With transition-state theory on rev-vdW-DF2//r²SCAN+rVV10, we obtain for the reaction O-H* + MoO2Cl2 → O-MoO2Cl* + HCl at a full inhibitor layer of isopropanol (bound by iPrOH + OH* → C3H7O* + H2O; 3.6 per nm²) on amorphous Al2O3 with 7.2 OH per nm² (1.11 nm² cell, gas at 10 Pa) (remark: not checked against measurements; one patch of a glass that a learned potential made; the slab has a lower form; with estimated vibrations) an Arrhenius activation energy of the reaction from the adsorbed state at 400 °C of 0.58 eV, a log10[k(400 °C)/s⁻¹] for the adsorbed precursor state reacting of 8.9, a log10 of the reverse rate constant in s⁻¹ at 400 °C of 12.0 and a lg of the reactive collision probability at the surface at 400 °C of -7.4. With r²SCAN+rVV10, we obtain for wurtzite AlN ((0001) film at 0% biaxial strain) a mean BEC of Al perpendicular to c of 2.53 e, a mean Born effective charge of aluminum parallel to the c axis of 2.68 e, a mean BEC of N perpendicular to c of -2.53 e and a mean Born effective charge of nitrogen parallel to the c axis of -2.68 e. Calculations on an adsorbed C atom on the Ta(110) surface (1.6 C/nm², most stable site) with BEEF-vdW on rescaled rev-vdW-DF2 geometries (remark: the same calculation in rev-vdW-DF2 missed its lab check on pure metals) yield a chemisorption energy of C for μ_C = E(CH4) − 2 E(H2) (gas-phase references, negative if exothermic) of 0.12 eV. Calculations on HF* → F* + H* on Ir(111) with rev-vdW-DF2 (remark: not checked against measurements) yield a ΔE of reaction with adsorbates at infinite separation of -0.08 eV. Calculations on a surface Ru atom (bonded to H, 6 Al and 4 Ru, and to C of the adsorbate; 0.1 Å above the adsorbate-free surface's top heavy atom) beside reacted AlMe2(OiPr) (split into C4H10AlO (on Al and Ru) and CH3 (on Ru)) on pristine RuAl (110) facet (1.00 nm⁻² coverage) with r²SCAN ΔSCF on r²SCAN+rVV10 geometries (remark: its lab check passed, but had no case like this; its calibration, in a metal, may not carry over; other products may be lower) yield a Ru 3d5/2 BE (vs. E_F, one-point calibration to experiment) of 278.79 eV. Calculations on the aqueous ligand substitution [MoCl(OH)3(H2O)2] + H⁺ + Cl⁻ → [MoOCl2(H2O)3] + H2O with r²SCAN-D4/SMD//B3LYP-D4 with no outer waters and a literature proton hydration energy (remark: not checked against measurements, and ωB97M-V/SMD's mean absolute error on binding constants is 8.1 log units) yield a logarithm of the equilibrium constant (log_10 K) at 25 °C of 3.1. With r2SCAN, we obtain for interstitial N at the (101) twin boundary in C54 TiSi2 (most stable interstitial site, one solute atom per 0.80 nm², with a the shortest axis and c the longest) (remark: not checked against measurements) a ΔE for moving the solute from an interstitial site in bulk TiSi2 to the segregation site (negative = downhill) of -0.46 eV. With ωB97M-V//ωB97X-D3(BJ), we obtain for gaseous CF (name: carbon monofluoride) an energy change of the cation on relaxation from the neutral geometry of -0.47 eV and a ΔE for anion relaxation from the neutral equilibrium structure of -0.29 eV. Calculations on gaseous RuH(SiHCl2)(dmbd)(CO)2 (dmbd: 2,3-dimethylbutadiene) with ωB97X-D3(BJ) yield a μ of 5.52 D. Calculations on the reaction Mo(NH2)F5* + H* → Mo(NH2)F4* + HF* on Mo/N-terminated β-Mo2N(001) with harmonic transition-state theory on rev-vdW-DF2 (remark: this method missed its lab check on barriers) yield a log10 of the forward reaction rate per site in s⁻¹ at unit coverages and 200 °C of 0.9, a log10 of the forward reaction rate per site in s⁻¹ at unit coverages and 300 °C of 2.8, a log10 of the forward reaction rate per site in s⁻¹ at unit coverages and 400 °C of 4.2 and a log10 of the backward rate constant in site⁻¹ s⁻¹ at 300 °C and unit coverages of -3.3. Calculations on AlBr/Mo(110) with rev-vdW-DF2 (remark: some starts fell apart, so it may be short-lived) yield a minimum adsorbate–surface Al–Mo distance of 2.63 Å and an intramolecular Al–Br bond length of the adsorbed species of 2.27 Å. With r²SCAN+rVV10 on r²SCAN geometries, we obtain for an extra Al atom in amorphous SiOCN with 11% H (Fermi level at mid-gap) (remark: not checked against measurements; the glass is a bond-switching model) a most stable charge state of 1 e.